Computed values

## Pt2Si3 (0001) (P63/mmc) grown on Re (0001) (P63/mmc)
r2SCAN+rVV10 results
work per unit area to separate the interface into two free surfaces: 4.05 J/m²
shortest distance across the interface: 2.35 Å
contact potential across the interface: -0.60 eV

## HgCdTe2 (112) (P-4m2) [zincblende (110)] grown on BaAgSb (10-12) (P63/mmc)
r2SCAN+rVV10 results
work per unit area to separate the interface into two free surfaces: 0.86 J/m²
shortest distance across the interface: 2.63 Å
dipole-induced potential shift at the interface: 1.09 eV

## Rh (111)/HfO2 (001) (tetragonal zirconia structure) interface
r2SCAN+rVV10 results
remark: this method failed a lab check: a work of adhesion's change between two substrates
reversible work per unit area to separate the interface into two free surfaces: 1.43 J/m²
work of adhesion (limited to the metal's work of cohesion): 1.43 J/m²
contact angle (CA): 118 °

## SrTiN2 (001) (P4/nmm) grown on SrSnO3 (010) (Pnma)
r2SCAN+rVV10 results
work per unit area to separate the interface into two free surfaces: 3.36 J/m²
shortest distance across the interface: 2.13 Å
dipole-induced potential shift at the interface: -1.72 eV

## F-43m AlSb(110) on R-3m KErTe2(10-14)
r2SCAN+rVV10 results
work per unit area to separate the interface into two free surfaces: 0.55 J/m²
shortest distance across the interface: 2.74 Å
dipole-induced potential shift at the interface: 1.10 eV

## GeS2 (001) (P21/c) grown on NaYS2 (0001) (R-3m)
r2SCAN+rVV10 results
work per unit area to separate the interface into two free surfaces: 0.30 J/m²
shortest distance across the interface: 2.75 Å
dipole-induced potential shift at the interface: 0.91 eV

## Sc (0001)/V2C (111) (ζ-Fe2N structure) interface
r2SCAN+rVV10 results
reversible work per unit area to separate the interface into two free surfaces: 3.62 J/m²
work of adhesion (limited to the metal's work of cohesion): 3.00 J/m²
contact angle (CA): 0 °
interlayer distance at the interface: 1.44 Å

## Fm-3m NdTe(100) on P-43m Cu3VS4(110)
r2SCAN+rVV10 results
remark: this method failed a lab check: work of separation
work per unit area to separate the interface into two free surfaces: 1.05 J/m²

## LiZn (100) (Fd-3m) grown on Ta2Se (001) (P4/nmm)
r2SCAN+rVV10 results
work per unit area to separate the interface into two free surfaces: 0.67 J/m²
shortest distance across the interface: 2.45 Å
contact potential across the interface: -0.38 eV

## CdInGaS4 in bilayer form
r2SCAN+rVV10 results
remark: this method failed a lab check: work of separation
energy per unit area required to separate the layers: 0.26 J/m²

## Tl (0001)/AlN (10−10) (wurtzite structure) interface
r2SCAN+rVV10 results
remark: this method failed its lab check
reversible work per unit area to separate the interface into two free surfaces: 0.94 J/m²
work of adhesion (limited to the metal's work of cohesion): 0.94 J/m²
contact angle (CA): 0 °

## Mg (0001) (P63/mmc) grown on CoSi (111) (P213)
r2SCAN+rVV10 results
work per unit area to separate the interface into two free surfaces: 2.55 J/m²
shortest distance across the interface: 2.52 Å
contact potential across the interface: -1.24 eV